Calculated properties

PET-OMat-S (machine-learned potential) gives ordered Ba2Zn0.5Cd0.5 [Cmmm] (-1.5% (001) biaxial strain) an E(ε) − E(0) of 1.941 meV atom⁻¹ and a mean in-plane stress σ∥ (positive = tensile) of -0.470 GPa.

rVV10 gives ordered In0.25Ga0.75Te0.75S0.25 [P3m1] (+2% (0001) biaxial strain) an E(ε) − E(0) of 5.497 meV atom⁻¹ and a mean in-plane stress σ∥ (positive = tensile) of 1.398 GPa.

PET-OMAD-S (machine-learned potential) gives ordered Ta1.5Nb0.5Rh2In [Amm2] (+0.8% (010) biaxial strain) an E(ε) − E(0) of 1.668 meV atom⁻¹ and a mean in-plane stress σ∥ (positive = tensile) of 1.963 GPa.

PET-OMat-S (machine-learned potential) gives ordered Ga0.5Al0.5N [R3m] (+1% (10-10) biaxial strain) an E(ε) − E(0) of 2.650 meV atom⁻¹ and a mean in-plane stress σ∥ (positive = tensile) of 3.756 GPa.

rVV10 gives ordered Sn0.5Ge0.5Se2 [C2/m] (-1.5% (100) biaxial strain) an E(ε) − E(0) of 3.068 meV atom⁻¹ and a mean in-plane stress σ∥ (positive = tensile) of -1.259 GPa.

MACE-MPA-0 (machine-learned potential) gives LaCuS2 [P3m1] (+0.75% shear strain between [0001] and [1-100]) an E(ε) − E(0) of 0.078 meV atom⁻¹ and a shearing stress (τ) of 0.141 GPa.

GGA-PBEsol predicts that rock salt magnesium selenide [Fm-3m] (+4.5% (110) biaxial strain, out-of-plane dimension fixed) has an E(ε) − E(0) of 36.21 meV atom⁻¹ and a mean in-plane stress σ∥ (positive = tensile) of 5.818 GPa.

PET-OMat-S (machine-learned potential) gives HfZrGe2O8 [I-4m2] (-1.5% biaxial strain in the (100) plane) an E(ε) − E(0) of 7.804 meV atom⁻¹ and a mean in-plane stress σ∥ (positive = tensile) of -7.202 GPa.

r²SCAN predicts that Cd2Sn2AsSb3 [C2] (+1.5% uniaxial strain along [100]) has an E(ε) − E(0) of 1.096 meV atom⁻¹ and a uniaxial stress (tension positive) of 0.683 GPa.

PET-MAD-S 1.6 (machine-learned potential) predicts that Ba2N2Br [C2/c] (-2.4% [100] uniaxial strain, lateral dimensions fixed) has an E(ε) − E(0) of 2.703 meV atom⁻¹ and a uniaxial stress (tension positive) of -1.463 GPa.

PET-OMat-S (machine-learned potential) gives rhombohedral LaGaO3 [R-3c] (+2.4% uniaxial strain along [1-100]) an E(ε) − E(0) of 4.178 meV atom⁻¹ and a uniaxial stress (tension positive) of 4.504 GPa.

r²SCAN gives Li2RaGeSe4 [I-42m] (+1.6% (001) biaxial strain) an E(ε) − E(0) of 2.744 meV atom⁻¹ and a mean in-plane stress σ∥ (positive = tensile) of 1.008 GPa.

MEAM (force field) gives B19 TiPt (+3% [001] uniaxial strain) an E(ε) − E(0) of 9.592 meV atom⁻¹ and a uniaxial stress (tension positive) of 6.556 GPa.

r²SCAN predicts that Rb3NaAuICl2 [Pm] (shear strain of +0.75% between the [100] and [010] directions) has an E(ε) − E(0) of 0.038 meV atom⁻¹ and a shearing stress (τ) of 0.044 GPa.

AM05 gives 2H-aluminum monophosphide (+1.6% (0001) biaxial strain) an E(ε) − E(0) of 6.000 meV atom⁻¹ and a mean in-plane stress σ∥ (positive = tensile) of 2.878 GPa.

optPBE-vdW predicts that ordered Zn0.5Hg0.5O [C2/c] (-4.5% (001) biaxial strain, out-of-plane dimension fixed) has an E(ε) − E(0) of 50.27 meV atom⁻¹ and a mean in-plane stress σ∥ (positive = tensile) of -14.00 GPa.

GGA-PBEsol gives half-Heusler ScRhTe (+1.5% (001) biaxial strain) an E(ε) − E(0) of 5.415 meV atom⁻¹ and a mean in-plane stress σ∥ (positive = tensile) of 2.799 GPa.

r²SCAN+D4 gives In3Ga2P2Sb3 [R3m] (+0.5% uniaxial strain along [0001]) an E(ε) − E(0) of 0.226 meV atom⁻¹ and a uniaxial stress (tension positive) of 0.503 GPa.

r²SCAN+rVV10 predicts that Sc2GeSb2Te7 [P-3m1] (+2% (0001) biaxial strain, out-of-plane dimension fixed) has an E(ε) − E(0) of 7.048 meV atom⁻¹ and a mean in-plane stress σ∥ (positive = tensile) of 1.757 GPa.

GGA-PBEsol gives TeSe3O12 [P2] (+4.5% shear strain between [001] and [010]) an E(ε) − E(0) of 4.970 meV atom⁻¹ and a shearing stress (τ) of 3.152 GPa.

r²SCAN+rVV10 predicts that GeZr2S3Se3 [P3m1] (+1.5% (10-10) biaxial strain, out-of-plane dimension fixed) has an E(ε) − E(0) of 2.782 meV atom⁻¹ and a mean in-plane stress σ∥ (positive = tensile) of 1.228 GPa.

GGA-PBEsol gives LiNbO3-type zinc metatitanate [R3c] (-0.8% [1-100] uniaxial strain) an E(ε) − E(0) of 0.459 meV atom⁻¹ and a uniaxial stress (tension positive) of -1.810 GPa.

GGA-PBEsol predicts that discandium trisulfide [C2/m] (-1.5% [010] uniaxial strain) has an E(ε) − E(0) of 1.681 meV atom⁻¹ and a uniaxial stress (tension positive) of -1.756 GPa.

GGA-PBEsol predicts that chalcopyrite ZnSiSb2 (+0.5% (100) biaxial strain) has an E(ε) − E(0) of 0.366 meV atom⁻¹ and a mean in-plane stress σ∥ (positive = tensile) of 0.431 GPa.